rearranged form of amorphous HfO2 with F, then modified (added HF: 5.0 per nm²), recoil ejection of HF from the surface, kick along the outward normal to the group HF as a whole, which has 1 F-Hf bond to the surface and whose F lies 2.49 Å below the highest atom, 1.19 nm² cell at 0 K, one trajectory after a recoil of 1.587 eV by r2SCAN molecular dynamics (remark: may be off, as the trajectory didn't conserve energy well; a learned potential made the glass) => magnetic moment summed over the atomic spheres of the HF at 136.3 fs 0.00 μ_B, magnetic moment summed over the atomic spheres of the HF at 166.3 fs 0.00 μ_B